First-principles data

We ran r2SCAN on the F_O defect (site 5 of 7) in Ba2 O22 Ti13 (space group Cmce) (on 1 of 44 sublattice sites) and found that its substitution energy is 0.64 eV.
When the Ga_Al defect in Al4 Rh1 Si2 Sr1 (space group P4/mmm) (on 1 of 16 sublattice sites) is calculated with PET-OMAD-S (machine-learned potential), the substitution energy is 0.24 eV.
When the Sc_Ti defect in Al9 Nb1 Ti2 (space group I4/mmm) (on 1 of 8 sublattice sites) is calculated with r2SCAN, the substitution energy is 0.39 eV.
When the Ga_Ge defect (next to 3 Hf and 6 Rh) in Ge1 Hf1 Rh1 (space group P31m) (on 1 of 9 sublattice sites) is calculated with PET-OMAD-S (machine-learned potential), the substitution energy is 0.14 eV.
When the Cl_Se defect (next to 4 Hg) in Hg2 Se3 Zn1 (space group P3m1) (on 1 of 12 sublattice sites) is calculated with WC (remark: doubtful: it includes the strain energy of another functional's geometry), the substitution energy is 0.10 eV.
We ran SevenNet-l3i5 (machine-learned potential) on vanadium replacing hafnium (4-fold site) in C5 Hf2 Ti6 (space group Cm) (on 1 of 4 sublattice sites) and found that its substitution energy is 0.53 eV.
We ran LDA on the Co_Pd defect (next to 2 Au and 10 Pd) in Au1 Pd7 (space group Fm-3m) (on 1 of 28 sublattice sites) (remark: doubtful: it includes the strain energy of another functional's geometry) and found that its substitution energy is 0.37 eV.
We ran PET-OMat-S (machine-learned potential) on Zn substituting for In (site 1 of 2) in RbAcIn2Br6 (space group R3) (1 in 6) and found that its substitution energy is 1.52 eV.
When the Ta_Nb defect (next to 12 Co, 1 Nb and 3 Pt) in Co8 Nb3 Pt1 (space group P3m1) (on 1 of 9 sublattice sites) is calculated with r2SCAN (remark: not the ground state; doubtful), the substitution energy is -0.12 eV.
When Ge substituting for Al in Sr2CaPt7Al2 (space group C2/m) (1 in 6) is calculated with MACE-MPA-0 (machine-learned potential), the substitution energy is 0.92 eV.
We ran r²SCAN+D3(BJ)-ATM on the Ru_Sc defect in scheelite-type ScVO4 (space group I4_1/a) (on 1 of 10 sublattice sites) and found that its substitution energy is 9.02 eV.
When the Co_Pd defect in Pd1 Ti1 (space group P4/mmm) (on 1 of 16 sublattice sites) is calculated with r2SCAN, the substitution energy is 0.91 eV.
When As substituting for Se (site 1 of 2) in Cd4SSe3 (space group Pmn21) (1 in 12) is calculated with HSE06 (remark: doubtful: it includes the strain energy of another functional's geometry), the substitution energy is 2.68 eV.
When Sc substituting for Ca in Ca2Zn7Al (space group P-4m2) (1 in 8) is calculated with PBEsol, the substitution energy is 0.11 eV.
When the Nb_Hf defect in Hf1 S3 (space group P2_1/m) (on 1 of 12 sublattice sites) is calculated with OFR2 (remark: doubtful: it includes the strain energy of another functional's geometry), the substitution energy is 1.87 eV.
We ran optB88-vdW on the Hf_Zr defect in Bi1 Sc1 Zr1 (space group I4/mmm) (on 1 of 10 sublattice sites) (remark: doubtful: it includes the strain energy of another functional's geometry) and found that its substitution energy is 0.35 eV.
We ran AM05 on the Hf_V defect in CsCl-type VRu (on 1 of 16 sublattice sites) (remark: doubtful: it includes the strain energy of another functional's geometry) and found that its substitution energy is -0.48 eV.
When the Mg_Zn defect in Hf4 N3 Zn1 (space group P6_3/mmc) (on 1 of 6 sublattice sites) is calculated with BEEF-vdW (remark: doubtful: it includes the strain energy of another functional's geometry), the substitution energy is 0.56 eV.
We ran r²SCAN+rVV10 on the Ta_Ti defect in Al1 Mn1 Pt1 Ti1 (space group F-43m) (on 1 of 8 sublattice sites) and found that its substitution energy is 1.38 eV.
When vanadium replacing sulfur in O3 S1 (space group P2_1/c) (on 1 of 8 sublattice sites) is calculated with PBEsol (remark: doubtful: it includes the strain energy of another functional's geometry), the substitution energy is -2.49 eV.
We ran rVV10 on the S_Se defect (site 2 of 3) in Ni1 Pd3 Se8 (space group C2/m) (on 1 of 24 sublattice sites) and found that its substitution energy is -0.06 eV.
When N substituting for C in YScCS (space group P63mc) (1 in 8) is calculated with HSE06, the substitution energy is -2.47 eV.
When the P_B defect in B2 Ru1 (space group Pmmn) (on 1 of 16 sublattice sites) is calculated with HSE06 (remark: doubtful: it includes the strain energy of another functional's geometry), the substitution energy is 1.62 eV.
When the As_Si defect in Ag3 Ge1 Si2 Y3 (space group P31m) (on 1 of 6 sublattice sites) is calculated with rSCAN (remark: doubtful: it includes the strain energy of another functional's geometry), the substitution energy is -0.93 eV.